Calculated properties

scalar-relativistic MP2 predicts that an isolated pair of neutral S and Hf atoms (lowest electronic state found, relative to the separate atoms) (remark: not checked against measurements; lacks spin-orbit coupling, which matters here; less sure, as one determinant describes the pair poorly) has an interatomic potential energy U(r) at r = 1 Å of 121.8 eV and an interatomic potential energy U(r) at r = 1.1 Å of 76.74 eV.
scalar-relativistic r2SCAN gives a pair of neutral F and Au atoms in vacuum (pair energy minus the sum of the isolated-atom energies, lowest state found) (remark: not checked against measurements) an interatomic potential energy U(r) at r = 0.25 Å of 6847.4 eV, an interatomic potential energy U(r) at r = 0.3 Å of 4399.3 eV, an interatomic potential energy U(r) at r = 0.35 Å of 2945.4 eV, an interatomic potential energy U(r) at r = 0.4 Å of 2052.5 eV, an interatomic potential energy U(r) at r = 0.45 Å of 1471.8 eV and an interatomic potential energy U(r) at r = 0.5 Å of 1072.0 eV.
scalar-relativistic Hartree-Fock predicts that a pair of neutral Cs and Re atoms in vacuum (pair energy minus the sum of the isolated-atom energies, lowest state found) (remark: not checked against measurements; lacks spin-orbit coupling, which matters here) has an interatomic potential energy U(r) at r = 1.2 Å of 148.0 eV, an interatomic potential energy U(r) at r = 1.3 Å of 99.87 eV, an interatomic potential energy U(r) at r = 1.4 Å of 67.91 eV, an interatomic potential energy U(r) at r = 1.5 Å of 46.69 eV, an interatomic potential energy U(r) at r = 1.6 Å of 32.45 eV and an interatomic potential energy U(r) at r = 1.8 Å of 16.26 eV.
scalar-relativistic LDA predicts that a pair of neutral Mo and Sn atoms in vacuum (pair energy minus the sum of the isolated-atom energies, lowest state found) (remark: not checked against measurements) has an interatomic potential energy U(r) at r = 1.4 Å of 44.39 eV, an interatomic potential energy U(r) at r = 1.5 Å of 28.99 eV, an interatomic potential energy U(r) at r = 1.6 Å of 18.15 eV, an interatomic potential energy U(r) at r = 1.8 Å of 5.757 eV, an interatomic potential energy U(r) at r = 2 Å of 0.364 eV and an interatomic potential energy U(r) at r = 2.2 Å of -1.731 eV.
scalar-relativistic Hartree-Fock predicts that a pair of neutral Ti and V atoms in vacuum (pair energy minus the sum of the isolated-atom energies, lowest state found) (remark: not checked against measurements) has an interatomic potential energy U(r) at r = 0.2 Å of 9592.2 eV, an interatomic potential energy U(r) at r = 0.25 Å of 5984.1 eV, an interatomic potential energy U(r) at r = 0.3 Å of 3881.3 eV, an interatomic potential energy U(r) at r = 0.35 Å of 2597.9 eV, an interatomic potential energy U(r) at r = 0.4 Å of 1806.9 eV and an interatomic potential energy U(r) at r = 0.45 Å of 1305.6 eV.
scalar-relativistic ωB97M-V gives a pair of neutral F and Cd atoms in vacuum (pair energy minus the sum of the isolated-atom energies, lowest state found) (remark: not checked against measurements) an interatomic potential energy U(r) at r = 0.2 Å of 8071.3 eV, an interatomic potential energy U(r) at r = 0.25 Å of 4975.5 eV, an interatomic potential energy U(r) at r = 0.3 Å of 3251.9 eV, an interatomic potential energy U(r) at r = 0.35 Å of 2244.9 eV, an interatomic potential energy U(r) at r = 0.4 Å of 1615.1 eV and an interatomic potential energy U(r) at r = 0.45 Å of 1180.7 eV.
scalar-relativistic LDA gives a pair of neutral Kr and Te atoms in vacuum (pair energy minus the sum of the isolated-atom energies, lowest state found) (remark: not checked against measurements) an interatomic potential energy U(r) at r = 2.2 Å of 1.738 eV, an interatomic potential energy U(r) at r = 2.4 Å of 0.726 eV, an interatomic potential energy U(r) at r = 2.6 Å of 0.429 eV, an interatomic potential energy U(r) at r = 2.8 Å of 0.266 eV, an interatomic potential energy U(r) at r = 3 Å of 0.036 eV and an interatomic potential energy U(r) at r = 3.25 Å of -0.070 eV.
scalar-relativistic Hartree-Fock predicts that a pair of neutral Te and Au atoms in vacuum (pair energy minus the sum of the isolated-atom energies, lowest state found) (remark: not checked against measurements) has an interatomic potential energy U(r) at r = 1.5 Å of 38.47 eV, an interatomic potential energy U(r) at r = 1.6 Å of 24.53 eV, an interatomic potential energy U(r) at r = 1.8 Å of 9.374 eV, an interatomic potential energy U(r) at r = 2 Å of 2.850 eV, an interatomic potential energy U(r) at r = 2.2 Å of 0.154 eV and an interatomic potential energy U(r) at r = 2.4 Å of -0.807 eV.
scalar-relativistic LDA gives a pair of neutral Zn and Y atoms in vacuum (pair energy minus the sum of the isolated-atom energies, lowest state found) (remark: not checked against measurements) an interatomic potential energy U(r) at r = 0.25 Å of 11799.5 eV, an interatomic potential energy U(r) at r = 0.3 Å of 7577.2 eV, an interatomic potential energy U(r) at r = 0.35 Å of 5075.1 eV, an interatomic potential energy U(r) at r = 0.4 Å of 3540.9 eV, an interatomic potential energy U(r) at r = 0.45 Å of 2520.8 eV and an interatomic potential energy U(r) at r = 0.5 Å of 1843.2 eV.
scalar-relativistic Hartree-Fock predicts that a pair of neutral C and Cs atoms in vacuum (pair energy minus the sum of the isolated-atom energies, lowest state found) (remark: not checked against measurements) has an interatomic potential energy U(r) at r = 1 Å of 74.35 eV, an interatomic potential energy U(r) at r = 1.1 Å of 48.62 eV, an interatomic potential energy U(r) at r = 1.2 Å of 31.73 eV, an interatomic potential energy U(r) at r = 1.3 Å of 20.87 eV, an interatomic potential energy U(r) at r = 1.4 Å of 13.96 eV and an interatomic potential energy U(r) at r = 1.5 Å of 9.574 eV.
scalar-relativistic LDA gives a pair of neutral He and Sc atoms in vacuum (pair energy minus the sum of the isolated-atom energies, lowest state found) (remark: not checked against measurements) an interatomic potential energy U(r) at r = 1.2 Å of 6.129 eV, an interatomic potential energy U(r) at r = 1.3 Å of 3.879 eV, an interatomic potential energy U(r) at r = 1.4 Å of 2.434 eV, an interatomic potential energy U(r) at r = 1.5 Å of 1.531 eV, an interatomic potential energy U(r) at r = 1.6 Å of 0.981 eV and an interatomic potential energy U(r) at r = 1.8 Å of 0.467 eV.
scalar-relativistic LDA gives a pair of neutral He and Ir atoms in vacuum (pair energy minus the sum of the isolated-atom energies, lowest state found) (remark: not checked against measurements; lacks spin-orbit coupling, which matters here) an interatomic potential energy U(r) at r = 0.6 Å of 139.3 eV, an interatomic potential energy U(r) at r = 0.7 Å of 79.35 eV, an interatomic potential energy U(r) at r = 0.8 Å of 45.92 eV, an interatomic potential energy U(r) at r = 0.9 Å of 26.44 eV, an interatomic potential energy U(r) at r = 1 Å of 14.87 eV and an interatomic potential energy U(r) at r = 1.1 Å of 8.031 eV.
scalar-relativistic r2SCAN predicts that a pair of neutral Rb and Hf atoms in vacuum (pair energy minus the sum of the isolated-atom energies, lowest state found) (remark: not checked against measurements) has an interatomic potential energy U(r) at r = 0.35 Å of 9065.9 eV, an interatomic potential energy U(r) at r = 0.4 Å of 6195.3 eV, an interatomic potential energy U(r) at r = 0.45 Å of 4369.9 eV, an interatomic potential energy U(r) at r = 0.5 Å of 3134.6 eV, an interatomic potential energy U(r) at r = 0.6 Å of 1640.3 eV and an interatomic potential energy U(r) at r = 0.7 Å of 921.9 eV.
scalar-relativistic r2SCAN predicts that a pair of neutral Na and Tc atoms in vacuum (pair energy minus the sum of the isolated-atom energies, lowest state found) (remark: not checked against measurements; r2SCAN's free Tc atom has a configuration that isn't the lowest in CCSD(T)) has an interatomic potential energy U(r) at r = 1.4 Å of 16.20 eV, an interatomic potential energy U(r) at r = 1.5 Å of 10.86 eV, an interatomic potential energy U(r) at r = 1.6 Å of 7.488 eV, an interatomic potential energy U(r) at r = 1.8 Å of 3.424 eV, an interatomic potential energy U(r) at r = 2 Å of 1.295 eV and an interatomic potential energy U(r) at r = 2.2 Å of 0.151 eV.
scalar-relativistic PBE0 gives a pair of neutral S and Lu atoms in vacuum (pair energy minus the sum of the isolated-atom energies, lowest state found) (remark: not checked against measurements) an interatomic potential energy U(r) at r = 1.2 Å of 49.61 eV, an interatomic potential energy U(r) at r = 1.3 Å of 31.76 eV, an interatomic potential energy U(r) at r = 1.4 Å of 19.91 eV, an interatomic potential energy U(r) at r = 1.5 Å of 11.57 eV, an interatomic potential energy U(r) at r = 1.6 Å of 5.600 eV and an interatomic potential energy U(r) at r = 1.8 Å of -1.413 eV.
scalar-relativistic LDA predicts that an isolated pair of neutral V and Lu atoms (lowest electronic state found, relative to the separate atoms) (remark: not checked against measurements) has an interatomic potential energy U(r) at r = 1.3 Å of 25.47 eV, an interatomic potential energy U(r) at r = 1.4 Å of 14.17 eV, an interatomic potential energy U(r) at r = 1.5 Å of 7.256 eV, an interatomic potential energy U(r) at r = 1.6 Å of 3.160 eV, an interatomic potential energy U(r) at r = 1.8 Å of -0.522 eV and an interatomic potential energy U(r) at r = 2 Å of -1.836 eV.
scalar-relativistic MP2 gives an isolated pair of neutral Y and Pd atoms (lowest electronic state found, relative to the separate atoms) (remark: not checked against measurements) an interatomic potential energy U(r) at r = 1.5 Å of 14.13 eV, an interatomic potential energy U(r) at r = 1.6 Å of 7.007 eV, an interatomic potential energy U(r) at r = 1.8 Å of -0.166 eV, an interatomic potential energy U(r) at r = 2 Å of -2.794 eV and an interatomic potential energy U(r) at r = 2.2 Å of -3.506 eV.
scalar-relativistic LDA gives a pair of neutral Ta and Ir atoms in vacuum (pair energy minus the sum of the isolated-atom energies, lowest state found) (remark: not checked against measurements) an interatomic potential energy U(r) at r = 0.45 Å of 7402.2 eV, an interatomic potential energy U(r) at r = 0.5 Å of 5202.2 eV, an interatomic potential energy U(r) at r = 0.6 Å of 2621.3 eV, an interatomic potential energy U(r) at r = 0.7 Å of 1418.6 eV, an interatomic potential energy U(r) at r = 0.8 Å of 801.0 eV and an interatomic potential energy U(r) at r = 0.9 Å of 463.3 eV.
scalar-relativistic r2SCAN predicts that a pair of neutral K and Te atoms in vacuum (pair energy minus the sum of the isolated-atom energies, lowest state found) (remark: not checked against measurements) has an interatomic potential energy U(r) at r = 2 Å of 3.709 eV, an interatomic potential energy U(r) at r = 2.2 Å of 0.801 eV, an interatomic potential energy U(r) at r = 2.4 Å of -0.772 eV and an interatomic potential energy U(r) at r = 2.6 Å of -1.576 eV.
scalar-relativistic ωB97M-V predicts that a pair of neutral O and Mg atoms in vacuum (pair energy minus the sum of the isolated-atom energies, lowest state found) (remark: not checked against measurements) has an interatomic potential energy U(r) at r = 0.7 Å of 88.51 eV, an interatomic potential energy U(r) at r = 0.8 Å of 57.42 eV, an interatomic potential energy U(r) at r = 0.9 Å of 38.54 eV, an interatomic potential energy U(r) at r = 1 Å of 24.85 eV, an interatomic potential energy U(r) at r = 1.1 Å of 14.47 eV and an interatomic potential energy U(r) at r = 1.2 Å of 7.505 eV.
scalar-relativistic PBE0 predicts that a pair of neutral Kr and Ir atoms in vacuum (pair energy minus the sum of the isolated-atom energies, lowest state found) (remark: not checked against measurements) has an interatomic potential energy U(r) at r = 0.8 Å of 590.3 eV, an interatomic potential energy U(r) at r = 0.9 Å of 364.0 eV and an interatomic potential energy U(r) at r = 1 Å of 227.3 eV.
scalar-relativistic Hartree-Fock predicts that a pair of neutral Cd and Hf atoms in vacuum (pair energy minus the sum of the isolated-atom energies, lowest state found) (remark: not checked against measurements; lacks spin-orbit coupling, which matters here) has an interatomic potential energy U(r) at r = 1.8 Å of 12.07 eV, an interatomic potential energy U(r) at r = 2 Å of 6.387 eV, an interatomic potential energy U(r) at r = 2.2 Å of 3.454 eV, an interatomic potential energy U(r) at r = 2.4 Å of 1.923 eV, an interatomic potential energy U(r) at r = 2.6 Å of 1.112 eV and an interatomic potential energy U(r) at r = 2.8 Å of 0.653 eV.
scalar-relativistic LDA predicts that a pair of neutral He and Mo atoms in vacuum (pair energy minus the sum of the isolated-atom energies, lowest state found) (remark: not checked against measurements) has an interatomic potential energy U(r) at r = 2.2 Å of 0.221 eV, an interatomic potential energy U(r) at r = 2.4 Å of 0.120 eV, an interatomic potential energy U(r) at r = 2.6 Å of 0.061 eV, an interatomic potential energy U(r) at r = 2.8 Å of 0.027 eV and an interatomic potential energy U(r) at r = 3 Å of 0.007 eV.
scalar-relativistic CCSD(T) predicts that a pair of neutral Ni and Hg atoms in vacuum (pair energy minus the sum of the isolated-atom energies, lowest state found) (remark: not checked against measurements) has an interatomic potential energy U(r) at r = 0.8 Å of 465.3 eV, an interatomic potential energy U(r) at r = 0.9 Å of 285.0 eV, an interatomic potential energy U(r) at r = 1 Å of 179.9 eV, an interatomic potential energy U(r) at r = 1.1 Å of 115.6 eV, an interatomic potential energy U(r) at r = 1.2 Å of 74.76 eV and an interatomic potential energy U(r) at r = 1.3 Å of 48.23 eV.
scalar-relativistic MP2 gives an isolated pair of neutral F and Sr atoms (lowest electronic state found, relative to the separate atoms) (remark: not checked against measurements) an interatomic potential energy U(r) at r = 0.15 Å of 11266.4 eV, an interatomic potential energy U(r) at r = 0.2 Å of 6608.9 eV, an interatomic potential energy U(r) at r = 0.25 Å of 4195.2 eV, an interatomic potential energy U(r) at r = 0.3 Å of 2757.3 eV, an interatomic potential energy U(r) at r = 0.35 Å of 1877.3 eV and an interatomic potential energy U(r) at r = 0.4 Å of 1322.9 eV.
scalar-relativistic PBE0 predicts that a pair of neutral Rh and Xe atoms in vacuum (pair energy minus the sum of the isolated-atom energies, lowest state found) (remark: not checked against measurements) has an interatomic potential energy U(r) at r = 1.4 Å of 47.79 eV, an interatomic potential energy U(r) at r = 1.5 Å of 30.97 eV, an interatomic potential energy U(r) at r = 1.6 Å of 20.03 eV, an interatomic potential energy U(r) at r = 1.8 Å of 8.099 eV, an interatomic potential energy U(r) at r = 2 Å of 2.720 eV and an interatomic potential energy U(r) at r = 2.2 Å of 0.603 eV.
scalar-relativistic PBE0 predicts that a pair of neutral Ca and Ga atoms in vacuum (pair energy minus the sum of the isolated-atom energies, lowest state found) (remark: not checked against measurements) has an interatomic potential energy U(r) at r = 1.8 Å of 5.209 eV, an interatomic potential energy U(r) at r = 2 Å of 2.368 eV, an interatomic potential energy U(r) at r = 2.2 Å of 0.836 eV, an interatomic potential energy U(r) at r = 2.4 Å of 0.088 eV and an interatomic potential energy U(r) at r = 2.6 Å of -0.224 eV.
scalar-relativistic Hartree-Fock gives a pair of neutral Sc and Tl atoms in vacuum (pair energy minus the sum of the isolated-atom energies, lowest state found) (remark: not checked against measurements; lacks spin-orbit coupling, which matters here) an interatomic potential energy U(r) at r = 1 Å of 186.6 eV, an interatomic potential energy U(r) at r = 1.1 Å of 125.3 eV, an interatomic potential energy U(r) at r = 1.2 Å of 85.55 eV, an interatomic potential energy U(r) at r = 1.3 Å of 59.24 eV, an interatomic potential energy U(r) at r = 1.4 Å of 41.47 eV and an interatomic potential energy U(r) at r = 1.5 Å of 29.27 eV.
scalar-relativistic PBE0 predicts that a pair of neutral Ge and Ta atoms in vacuum (pair energy minus the sum of the isolated-atom energies, lowest state found) (remark: not checked against measurements; lacks spin-orbit coupling, which matters here) has an interatomic potential energy U(r) at r = 1 Å of 176.1 eV, an interatomic potential energy U(r) at r = 1.1 Å of 110.9 eV, an interatomic potential energy U(r) at r = 1.2 Å of 70.26 eV, an interatomic potential energy U(r) at r = 1.3 Å of 44.74 eV, an interatomic potential energy U(r) at r = 1.4 Å of 28.52 eV and an interatomic potential energy U(r) at r = 1.5 Å of 17.86 eV.
scalar-relativistic ωB97M-V gives a pair of neutral Ga and Y atoms in vacuum (pair energy minus the sum of the isolated-atom energies, lowest state found) (remark: not checked against measurements) an interatomic potential energy U(r) at r = 0.7 Å of 588.2 eV, an interatomic potential energy U(r) at r = 0.8 Å of 346.7 eV, an interatomic potential energy U(r) at r = 0.9 Å of 216.5 eV, an interatomic potential energy U(r) at r = 1 Å of 140.2 eV, an interatomic potential energy U(r) at r = 1.1 Å of 92.47 eV and an interatomic potential energy U(r) at r = 1.2 Å of 61.45 eV.
scalar-relativistic MP2 gives a pair of neutral N and Ti atoms in vacuum (pair energy minus the sum of the isolated-atom energies, lowest state found) (remark: not checked against measurements) an interatomic potential energy U(r) at r = 0.8 Å of 61.52 eV, an interatomic potential energy U(r) at r = 0.9 Å of 31.95 eV, an interatomic potential energy U(r) at r = 1 Å of 15.55 eV, an interatomic potential energy U(r) at r = 1.1 Å of 6.098 eV, an interatomic potential energy U(r) at r = 1.2 Å of 0.425 eV and an interatomic potential energy U(r) at r = 1.3 Å of -3.022 eV.
scalar-relativistic ωB97M-V gives a pair of neutral S and W atoms in vacuum (pair energy minus the sum of the isolated-atom energies, lowest state found) (remark: not checked against measurements; lacks spin-orbit coupling, which matters here) an interatomic potential energy U(r) at r = 0.9 Å of 199.7 eV, an interatomic potential energy U(r) at r = 1 Å of 124.3 eV, an interatomic potential energy U(r) at r = 1.1 Å of 79.02 eV, an interatomic potential energy U(r) at r = 1.2 Å of 50.12 eV, an interatomic potential energy U(r) at r = 1.3 Å of 30.01 eV and an interatomic potential energy U(r) at r = 1.4 Å of 16.84 eV.